| Formula | System | Method | Remark | Transition-state level, with the zero of energy at the separated reactants [eV] | Energy barrier with respect to the adsorbed state [eV] | Shift of the transition-state energy by the inhibitor, inhibited less uninhibited surface, each at its best site [eV] | Reaction energy to the adsorbed products, relative to the separated reactants [eV] | ΔE_rxn (separated reactants → separated products) [eV] |
|---|---|---|---|---|---|---|---|---|
| amorphous HfO2 with 6.7 OH per nm² | reaction O-H* + HfCp(OMe)3 → O-Hf(OMe)3* + CpH (HfCp(OMe)3 = (cyclopentadienyl)trimethoxohafnium) at a full inhibitor layer of butanethiol (bound by BuSH + OH* → C4H9S* + H2O; 3.3 per nm²), less one molecule per cell,, 1.19 nm² cell | optB88-vdW//r2SCAN+rVV10 | not checked against measurements; one patch of a glass that a learned potential made | -0.40 | 1.22 | 1.23 | -1.24 | -0.81 |